formula  symmetry  system  method  remark  result
hydrogen-covered Ge0.875Sn0.125 (001) surface with 2×1 periodicity, apart from the reaction site, with in-plane lattice constrained to germanium (ε = −1.9%)  -  reaction SiHCl3(g) → SiHCl2* + Cl* (dissociative adsorption) at the two atoms of one dimer (bare Ge and bare Ge), 2.56 nm² cell  HSE06-D3(BJ)//r²SCAN+rVV10  r2SCAN+rVV10 missed its lab check on barriers; a barrierless path may exist; one random arrangement of the alloy  energy barrier measured from the adsorbed state 0.43 eV; apparent barrier referenced to separated reactants -0.11 eV; reverse activation energy 1.64 eV; overall energy barrier (largest rise from any state to a later one) 0.43 eV
diamond cubic Si  Fd-3m  interstitial Zn  DD-RSH-CAM  a lower state may be missing; a less sure level; may be too deep; this method missed its lab check  transition level ε(0/+) measured from the VBM 0.70 eV; transition level ε(0/+) measured down from the CBM 0.39 eV
gas-phase dissociative ionization e⁻ + SiF3(OPh) → SiF3⁺ + OPh + 2 e⁻  -  -  r²SCAN-D4//ωB97X-D3(BJ)  not checked against measurements  thermochemical threshold Eth(0 K) 13.51 eV
alpha-Al2O3  R-3c  interstitial Ir, net spin 0 μB at charge -1 and 1 μB at charge -2  DD-r²SCAN  the same atoms are lower as another defect; such values missed their lab check  E_rel (q = -1, from the q = -2 geometry) 2.89 eV
regular Al–O bond near the a-Al2O3/bixbyite In2O3(001) interface  -  2.8 Å into the amorphous Al2O3 from interface 1, total charge 0, reaction: Al-O + H2 → Al-H + H-O  RPBE + transition-state theory with a kT/h prefactor  one path at one site in one model; the bonds that change differ from those named; not checked against measurements  log10(kf/s⁻¹) with zero-point energy correction at 125 °C 3.7; log10(kf/s⁻¹) with zero-point energy correction at 400 °C 7.7; log10 k_−1 (k_−1 in s⁻¹, reverse step, ZPE-corrected) at 125 °C 8.5; log10 k_−1 (k_−1 in s⁻¹, reverse step, ZPE-corrected) at 400 °C 10.5
initially pristine wurtzite ZnO(10-10) with HF adsorbed at 4.5 nm⁻²  -  1.34 nm² cell  r²SCAN+rVV10  a rebuilt layer, which a real surface needn't reach  number of broken back bonds per cell 6
Al(N(CH3)2)Br2 adsorbed at the Al/Sc-terminated (111) face of Al3Sc  -  -  rev-vdW-DF2  -  intra-adsorbate C–N bond length 1.48 Å
electron-impact ion-pair formation from gas-phase SiCl3(NH3) giving SiCl2(NH3)⁺ and Cl⁻  -  -  ωB97M-V//ωB97X-D3(BJ)  not checked against measurements  thermochemical threshold Eth(0 K) 6.48 eV
transition state of the gas-phase protolysis Pt(CH3)2(cod) + CH3OH → Pt(CH3O)(CH3)(cod) + CH4  -  singlet path; cod: 1,5-cyclooctadiene  ωB97X-D3(BJ)  -  r_H–C (forming bond) 1.39 Å; Mayer bond index for the forming H-C bond 0.48
gaseous RuI3  -  10 Pa in 100 Pa of N2  unimolecular rate theory on CCSD(T)//PBE0-D3(BJ)  the same calculation in ωB97M-V missed its lab check on main-group rates; the program warned about an electronic state; spin-orbit coupling is treated only roughly  log k upper limit (base 10, k in s⁻¹) for total one-step unimolecular decomposition at 100 °C -7.7; log k upper limit (base 10, k in s⁻¹) for total one-step unimolecular decomposition at 200 °C -3.8; log k upper limit (base 10, k in s⁻¹) for total one-step unimolecular decomposition at 300 °C -1.4; log k upper limit (base 10, k in s⁻¹) for total one-step unimolecular decomposition at 400 °C 0.3; temperature at which the upper bound on the total single-step unimolecular decomposition rate constant reaches 0.01 s⁻¹ 270 °C
GaInO4Zn  P2/m  silicon–vacancy complex (Si_Ga–V_O), with its cations ordered, in its lowest form at each charge  HSE06  the pair may not be bound; an unsure charge correction; its two charges lie on unlike sites or axes; not checked against measurements  shift per unit pressure of the (+3/+1) defect level measured from the valence band edge, ET − EV -51 meV/GPa; ∂(E_CBM − ε(+3/+1))/∂P 74 meV/GPa
NO adsorbed on hydroxylated m-HfO2(-111), 2.3 terminal + 2.3 bridging OH nm⁻²  -  coverage 0.76 per nm², intact  rev-vdW-DF2//r²SCAN+rVV10  not checked against measurements  binding energy to the surface (negative if bound) -0.50 eV
interstitial O at the Σ5 (310)[001] symmetric tilt grain boundary in fluorite CoSi2  -  1.12 solute atoms per nm²  r²SCAN + Landauer transport  this method missed its lab check on pure metals' clean boundaries; a lower structure may exist; may not be converged  additional specific resistance due to the solute -0.050 fΩ m²; RA product 2.31 fΩ m²; 1 − T̄ (T̄ = mean electron transmission probability) 64.7 %; G/A (Landauer) 0.2807 ×10¹⁵ S/m²
polar o-HfO2 with 6.25% of the cations replaced by Ce  -  clamped to the polar phase's (001) plane at +2% biaxial strain, in its own lowest orientation, one quasi-random Hf30Ce2O64 cell  r²SCAN+rVV10  -  cell volume per cation 34.37 Å^3; mean in-plane stress (tensile positive) 6.3 GPa
electron-attachment-induced fragmentation of vapor-phase FeOBr into FeBr⁻ and neutral O  -  -  ωB97M-V//ωB97X-D3(BJ)  not checked against measurements; unsure, as CCSD(T) disagrees  thermochemical threshold Eth(0 K) 2.64 eV
clean Cu(111)  -  reaction triazole → C2H2N3* + H* (by C-H scission; triazole = 1,2,4-triazole), 0.88 nm² cell  RPBE//r²SCAN+rVV10  r2SCAN+rVV10 missed its lab check on barriers  reaction barrier from the adsorbed state 1.45 eV; transition-state energy referenced to the reactants at infinite separation 1.40 eV
Cu2O  Pn-3m  Bi on Cu's site, with the pure elements as reservoirs  rev-vdW-DF2 with HSE06 band edges  not converged with the cell's size; not checked against measurements  energy of defect formation with the Fermi level at the gap centre 1.30 eV; thermodynamically stable charge state at EF = E_VBM + Eg/2 1 e
Ir(cyclo[CCHCHCHCH]) adspecies on the (211) surface of iridium  -  -  rev-vdW-DF2  this method missed its lab check  formation energy with Ir(s), CH4(g) and H2(g) as reference states 4.28 eV
addition reaction MoOCl3 + BH3 → MoH(BH2O)Cl3 in the gas phase  -  -  ωB97X-V  -  Hirshfeld (stockholder) charge of molybdenum in the product 0.67 e; Hirshfeld (stockholder) charge of boron in the product 0.23 e
two-atom system of uncharged Al and Cl in free space  -  lowest electronic state found, spin-unrestricted  scalar-relativistic r²SCAN  -  spin-squared expectation value ⟨S²⟩ at 0.125 Å 0.00; spin-squared expectation value ⟨S²⟩ at 0.15 Å 0.00; spin-squared expectation value ⟨S²⟩ at 0.2 Å 0.00; spin-squared expectation value ⟨S²⟩ at 0.25 Å 0.00; spin-squared expectation value ⟨S²⟩ at 0.3 Å 2.01; spin-squared expectation value ⟨S²⟩ at 0.35 Å 2.00
a shorted capacitor of polar (Pca21) Hf0.5Zr0.5O2 (001) between Mo(110) electrodes  -  8 cation planes thick, ordered alloy, bcc Mo strained to fit the film, abrupt single-domain model, polarization counted from cubic fluorite, with 1 O removed for each outermost cation at its top interface, at the top electrode  PBEsol with a finer k-mesh on r²SCAN+rVV10 geometries  the same calculation in r2SCAN+rVV10 missed its lab check; includes any change in the interface's bonding  n-type Schottky barrier for P away from the electrode relative to P toward it 0.82 eV
non-crystalline In-Zn oxide with In and Zn in a 5:1 molar ratio  -  -  r2SCAN  a learned potential made the glass; sensitive to soft modes  ionic part of the static dielectric constant 11.3
an O vacancy with added H near the interface of amorphous Al2O3 on amorphous InGa3Zn2O8  -  2.0 Å into the amorphous Al2O3 from interface 1  HSE06  one site in one model; shallow levels aren't counted; the passivant doesn't stay bonded at the defect; includes a wider rearrangement of the stack  stable charge state q for any EF in the a-InGa3Zn2O8 gap 3 e
O_N in the TaN(001)/a-HfO2/TaN(001) stack with 4.8 excess O per nm²  -  0.9 Å from the electrode's outer plane at interface 1, at a site bonded to 1 Hf + 5 Ta, 8.0×10¹³ per cm²  PBEsol  one site in one model; not checked against measurements  E_form (EF = electrode Fermi level, μ referenced to molecular O2 and N2) -1.32 eV
clean Ru(0001)  -  reaction [C7H5O]* + Ru(EtCp)2 → EtCp* + [C7H5O]Ru(EtCp)* (Ru(EtCp)2 = bis(ethylcyclopentadienyl)ruthenium) at a full inhibitor layer of benzaldehyde (bound by benzaldehyde → C7H5O* + ½ H2; 2.5 per nm²), less one molecule per cell,, 1.57 nm² cell, gas at 10 Pa  transition-state theory on rev-vdW-DF2//r²SCAN+rVV10  not checked against measurements; the product can fall back, so it assumes a further step that takes 1 s; with estimated vibrations  log10 of the net turnover frequency in s⁻¹ at 150 °C, neglecting competing reactions -23.7; log10 of the net turnover frequency in s⁻¹ at 250 °C, neglecting competing reactions -22.0; log10 of the net turnover frequency in s⁻¹ at 350 °C, neglecting competing reactions -20.8
wurtzite GaN  -  antimony dopant on a nitrogen site (Sb_N), in its lowest form at each charge  HSE06  not checked against measurements  change in charged-state formation energy at EF = VBM, q = +1, hydrostatic ΔV/V = -1.5% 442 meV; change in charged-state formation energy at EF = VBM, q = +1, hydrostatic ΔV/V = +1.5% -430 meV; formation enthalpy change of the defect in charge state +1 with -2% equibiaxial strain in the (001) plane, Fermi energy at the valence-band edge 846 meV; formation enthalpy change of the defect in charge state +1 with +2% equibiaxial strain in the (001) plane, Fermi energy at the valence-band edge -904 meV; E_form(ε = -1%) − E_form(ε = 0), uniaxial σ ∥ [100], q = +1, EF = EV, lowest-energy orientation 126 meV; E_form(ε = +1%) − E_form(ε = 0), uniaxial σ ∥ [100], q = +1, EF = EV, lowest-energy orientation -148 meV
polar orthorhombic (Pca21) Hf0.5Zr0.5O2 with Gd on 6.25% of the cation sites and compensating vacancies on 1.56% of the O sites  -  (001) film at 0% biaxial strain, one quasi-random Hf15Zr15Gd2O63 cell, uniform polarization reversal through the tetragonal structure  r²SCAN+rVV10  this method missed its lab check; real films switch at far lower fields  Ec,int from the path's maximum slope, forward direction 10.8 MV/cm; Ec (intrinsic, max. path slope, backward) 7.2 MV/cm
isolated tungsten adatom on an unsupported 2H-MoSe2 monolayer  -  -  dielectric-dependent range-separated hybrid r²SCAN  -  equilibrium charge state at midgap 0.00 e; maximum stable defect charge q_max 1 e; minimum stable charge state -1 e
substitutional Al on the Mo site in the Mo(110)/amorphous SiO2/Mo(110) stack with 1.8 extra O atoms per nm²  -  in the electrode's outer plane at interface 1, at a site bonded to 6 Mo + 2 O, 8.9×10¹³ per cm²  LAK  one site in one model; includes a wider rearrangement of the stack; only its sign was checked against measurements  shift in electron barrier height (positive if the EWF increases) 0.00 eV
amorphous indium gallium zinc oxide with an atomic ratio of In:Ga:Zn = 2:2:1  -  O atom (bonded to 2 In, 1 Ga and 1 Zn at 1.93 to 2.22 Å), defect-free, quenched sample 4  HSE06 on r²SCAN geometries  such values missed their lab check; a learned potential made the glass  NQCC C_Q for ¹⁷O 3.30 MHz
the gas-phase dissociative electron attachment e⁻ + SiCpH → SiH + Cp⁻  -  -  PBE0-D3(BJ)//ωB97X-D3(BJ)  not checked against measurements  thermochemical threshold Eth(0 K) 1.39 eV
antiparallel bilayer of boron phosphide on WS2 in AbA Ba stacking  -  sites lettered from the bottom, anions in capitals, strained to a common lattice  r²SCAN+rVV10  not checked against measurements  spacing of the atomic planes bounding the van der Waals gap 3.558 Å; Δφ (electrostatic potential in vacuum, above minus below) 68.3 mV; wavenumber of the rigid-layer shear mode 10.9 cm-1; ω_LBM (rigid layers) 50.7 cm-1; net number of electrons transferred per unit area from the lower layer to the upper layer -3.85 ×10¹² cm⁻²